crystal  space group  system  functional  remark  result
the gas-phase protolysis SiBr2(OH)2 + H2O → SiBr(OH)3 + HBr  -  -  PW6B95-D3(BJ)//ωB97X-D3(BJ)  the same calculation in ωB97M-V missed its lab check on activation energies; part of the path wasn't followed, so the barrier may be higher  H(TS) − H(separated reactants) at 298 K on the singlet (S = 0) surface 46.8 kJ/mol
amorphous ternary oxide containing gallium and zinc in a mole ratio of 1 to 5  -  O atom (neighbours Zn at 1.89 Å (which has 4 O), Ga at 1.90 Å (5 O), Zn at 1.94 Å (4 O); 3.5 Å from the defect) at an O vacancy (charge 0; the missing O was bonded to 1 Ga and 3 Zn; nearest metals Zn at 1.6 Å, Ga at 1.6 Å, Zn at 2.4 Å, Zn at 2.4 Å and Ga at 3.2 Å), 1 eV broadening, energy scale calibrated to ZnO's measured peak  r2SCAN with half a core hole  such values missed their lab check; a learned potential made the glass  O K-edge absorption threshold (taken at a cross-section of 0.25 Mb) 531.56 eV; intensity-weighted mean energy of the O K-edge absorption (528–548 eV) 539.11 eV; oxygen K-edge absorption peak energy (1st of 4 peaks) 536.4 eV; energy of the 2nd of 4 peaks in the O K-edge XANES 539.7 eV; energy position of peak 3 of 4 in the O K-edge absorption spectrum 542.4 eV; location of the 4th of 4 maxima in the O K-edge absorption cross-section 546.8 eV
Si(100)-(2×1) with two F atoms per dimer, one at each end  -  C atom (in C4F5; bonded to 2 C and F) of reacted hexafluorobutadiene (split into C4F5 (on Si) and F (on Si)), coverage 0.85 per nm²  r2SCAN+rVV10  other products may be lower  length of the shortest carbon–carbon bond 1.33 angstrom; largest bonded C–C distance 1.45 angstrom; C–F bond length 1.35 angstrom; vertical distance above the highest heavy atom of the adsorbate-free surface 1.2 angstrom
lone Mo adatom on 1.5% biaxially compressed Al(111)  -  -  transition-state theory on RPBE with r2SCAN+rVV10's prefactor  not checked against measurements; functionals disagree on its spin; only a scale, as the barrier is under 3 kT  jump rate per path along the easiest diffusion direction at 400 °C 2.2e+11 s⁻¹
one Cd adatom on free-standing monolayer 1T-PtSe2 with one Pt vacancy  -  -  r2SCAN+rVV10  this method missed its lab check; may not be converged  transition-state energy for penetration relative to the free atom -0.50 eV; energy relative to bulk Cd at the transition state for passing through 0.82 eV; energy relative to an adatom on the pristine sheet at the transition state for passing through -0.22 eV
RhAl  Pm-3m  Cd migration by the vacancy mechanism, on Al's site, paired with a vacancy of Al, rich limits set by the pure elements or spontaneous vacancies, ignoring other compounds  PBEsol on r2SCAN geometries  the same calculation in r2SCAN missed its lab check; diffusion in real samples may be far faster  Ea for diffusion, equilibrium cv, Rh-rich 2.30 eV; Ea for diffusion, equilibrium cv, Al-rich 4.23 eV
amorphous ternary oxide containing gallium and zinc in a mole ratio of 1 to 2  -  O atom (bonded to 1 Ga and 2 Zn; 3.08 Å from the defect) at an O vacancy (charge +2; the missing O was bonded to 3 Zn; nearest metals Zn at 1.8 Å, Zn at 1.9 Å, Ga at 3.0 Å, Ga at 3.1 Å and Ga at 3.2 Å)  HSE06 on r2SCAN geometries  such values missed their lab check; a learned potential made the glass; includes a lasting rearrangement of the glass  C_Q(¹⁷O) 4.23 MHz
C3≡Si• dangling bond near the SiO2/4H-SiC(1-100) interface  -  0.2 Å into the 4H-SiC from interface 1, total charge 0, reaction: Si• + HF → Si-F + H  RPBE  one path at one site in one model; the released atom ends up bonded, not free; a higher saddle may be missing; the products have a lower arrangement; not checked against measurements  reverse energy barrier 0.75 eV
GaAs  F-43m  Sn_Ga substitutional defect at a 30° Shockley partial with Ga core, Burgers vector 1/6⟨112⟩, line along ⟨110⟩, glide plane (111), core structure: glide set, with its core atoms paired along the line, one defect per 16.0 Å of line  dielectric-dependent r2SCAN hybrid on r2SCAN geometries  the same calculation in r2SCAN missed its lab check in Si; includes the potential of a charged line, which depends on the cell  Eb to the dislocation (q = +1, Eb > 0 attractive) 0.63 eV
hydroxylated α-cristobalite SiO2(101) (single silanols, 4.9 OH/nm²)  -  band of the rock of CH3 bonded to Si (mixed with the motion of the slab's own bonds; the 3rd highest in wavenumber of 3 such; one mode per cell) at the reacting site after the step O-H* + SiMe3(NMe2) → O-SiMe3* + HNMe2, 1.6 nm² cell  rev-vdW-DF2  such values missed their lab check in r2SCAN+rVV10; the product may have lower forms; less sure, as it couples to atoms that were held  vibrational frequency in the harmonic approximation 665 cm-1
dissociation of adsorbed SiCl3I into SiCl3* and I* on Si-terminated Mo5Si3(110)  -  -  harmonic transition-state theory on optB88-vdW//rev-vdW-DF2  the same calculation in rev-vdW-DF2 missed its lab check on barriers  log₁₀ of the forward rate constant kf (s⁻¹) at 200 °C 10.7; log₁₀ of the forward rate constant kf (s⁻¹) at 300 °C 11.1; log₁₀ of the forward rate constant kf (s⁻¹) at 400 °C 11.3; log10 of the reverse reaction rate per site in s⁻¹ at unit coverages and 300 °C -4.8; base-10 logarithm of the reactive sticking coefficient at 300 °C -0.2
amorphous Ga-Zn oxide (Ga:Zn = 1:1)  -  mean spectrum of 8 random O atoms, defect-free, quenched sample 5, 1 eV broadening, energy scale calibrated to ZnO's measured peak  r2SCAN with a full core hole  such values missed their lab check; a learned potential made the glass  O K-edge absorption threshold (taken at a cross-section of 0.25 Mb) 532.46 eV; intensity-weighted mean energy of the O K-edge absorption (528–548 eV) 538.77 eV; oxygen K-shell absorption peak energy Ep (only peak) 535.3 eV
a-In-Zn-O (In:Zn = 2:1) containing an O_i defect  -  charge -1, with O bonded to Zn at 1.91 Å, Zn at 1.99 Å, In at 2.14 Å  DFT-r2SCAN  a learned potential made the glass  Bader charge on that O atom -1.09 e
zinc-blende SiGe  F-43m  B on Ge's site next to a vacancy of Ge, an ordered alloy, net spin 1 μB at charge 0 and 0 μB at charge -1  DFT-r2SCAN  the same atoms are lower as another defect; the spin is unsure; a lower electronic state was found; from an extrapolated curve; such values missed their lab check  lattice relaxation energy in charge state 0, starting from the relaxed structure of charge state -1 0.26 eV; S (q = 0, from the q = -1 geometry) 19
m-HfO2  -  carbon-titanium pair (CO–TiHf), charge +1, spin 1/2, on the O site with 3 Hf at a mean 2.08 Å, about C1 symmetry  DFT-HSE06  this charge is never the stable one  total spin population on the C atoms 0.61 electrons; total spin population on the Hf atoms 0.05 electrons; total spin population on the O atoms 0.24 electrons; total spin population on the Ti atoms 0.09 electrons
half-monolayer (2×1) phase of O in triply coordinated sites on Mo(110)  -  adsorbed product of the step InMe3 → InMe2* + Me*, coverage 0.89 per nm²  r2SCAN on r2SCAN+rVV10 geometries  the product may have lower forms  work function after adsorption 4.00 eV